Calculated properties

When GeNi2 (Pnma) is measured, the formation enthalpy is -26.3 kcal/mol, or -0.38 eV/atom (298 K). DFT (r2SCAN) gives Co2Si-type GeNi$_2$ a formation energy of -0.26 eV/atom. DFT (PBEsol) gives Ni2ZnGe (Fm-3m) a formation energy of -0.28 eV/atom. DFT (r2SCAN) gives tetragonal HgMgSe$_4$Zn$_2$ (I$\bar{4}$2m) a formation energy of -0.84 eV/atom. DFT (r2SCAN) gives tetragonal CoGeLaN (P4/nmm) a formation energy of -0.86 eV/atom. r2SCAN+rVV10 predicts that monoclinic Cl$_2$I$_2$Sn (C2/c) has a formation energy of -0.79 eV/atom. DFT (r2SCAN) predicts that tetragonal K$_2$SiTe$_4$Zn (I$\bar{4}$2m) has a formation energy of -0.74 eV/atom. r2SCAN+rVV10 predicts that chalcopyrite As$_2$MgSn has a formation energy of -0.40 eV/atom. DFT (r2SCAN) gives orthorhombic GeHoNi (Pnma) a formation energy of -0.85 eV/atom. DFT (r2SCAN) predicts that cubic Ni$_3$Sc (Pm$\bar{3}$m) has a formation energy of -0.36 eV/atom. r2SCAN+U predicts that tetragonal NiO$_6$TeTi (P4$_2$nm) has a formation energy of -1.94 eV/atom. DFT (r2SCAN) gives orthorhombic CoMn$_5$ (Cmmm) a formation energy of -0.06 eV/atom. DFT (r2SCAN) gives TlSe-type InGaTe2 (I4/mcm) a formation energy of -0.36 eV/atom. As measured, Al3Mn2 (phase not stated) has a formation enthalpy of -15.3 kcal/mol (298 K). DFT (r2SCAN) gives cubic Al$_3$Mn$_2$ (P4$_1$32) a formation energy of -0.20 eV/atom. r2SCAN+rVV10 predicts that Cd2Zn2TeSe3 (C2) has a formation energy of -0.70 eV/atom. DFT (r2SCAN) predicts that cubic Al$_3$FeSc$_4$ (Im$\bar{3}$m) has a formation energy of -0.35 eV/atom. DFT (r2SCAN) predicts that SrCoN (P42/mmc) has a formation energy of -0.58 eV/atom. DFT (r2SCAN) gives monoclinic Co$_3$GaSn$_5$ (C2/m) a formation energy of 0.08 eV/atom. r2SCAN+rVV10 predicts that tetragonal Al$_2$SSi (I$\bar{4}$2d) has a formation energy of -0.43 eV/atom. DFT (r2SCAN) gives Mg2SnF6 (P-31m) a formation energy of -3.29 eV/atom. DFT (r2SCAN) gives Sr3Cd2Sb4 (C2/m) a formation energy of -0.89 eV/atom. DFT (r2SCAN) gives hexagonal Cu$_2$Nb (P6/mmm) a formation energy of -0.02 eV/atom. r2SCAN+rVV10 predicts that orthorhombic Cd$_3$MgTe$_4$ (Amm2) has a formation energy of -0.64 eV/atom. DFT (r2SCAN) gives MgZr3Zn4 (I4/mmm) a formation energy of -0.29 eV/atom. In the lab, BaCeO3 (Pnma) shows a formation enthalpy of -1686.5 kJ/mol (298.15 K, calorimetry). DFT (r2SCAN) gives rhombohedral BaCeO$_3$ a formation energy of -3.42 eV/atom. hybrid DFT (HSE06) gives c-Si a formation energy of 0.00 eV/atom. As measured, As2Ba3O8 (R-3m) has a formation enthalpy of -3421.7 kJ/mol (298.15 K). hybrid DFT (HSE06) gives rhombohedral As$_2$Ba$_3$O$_8$ (R$\bar{3}$m) a formation energy of -2.38 eV/atom. r2SCAN+U gives orthorhombic BiFeO$_{15}$Pb$_4$Ti$_4$ (Cmm2) a formation energy of -2.34 eV/atom. DFT (r2SCAN) predicts that rhombohedral AuPd (R$\bar{3}$m) has a formation energy of -0.07 eV/atom. As measured, Cr8O21 (P-1) has a formation enthalpy of -4743.6 kJ/mol (298 K). hybrid DFT (HSE06) predicts that Cr8O21 (P-1) has a formation energy of -1.49 eV/atom. r2SCAN+rVV10 predicts that EuPdHg2 (Cmcm) has a formation energy of -0.61 eV/atom. DFT (r2SCAN) gives tetragonal Al$_2$Se$_2$Te (I4$_1$md) a formation energy of -0.88 eV/atom. r2SCAN+U predicts that orthorhombic Li$_2$MnO$_4$Si (Pmn2$_1$) has a formation energy of -2.63 eV/atom.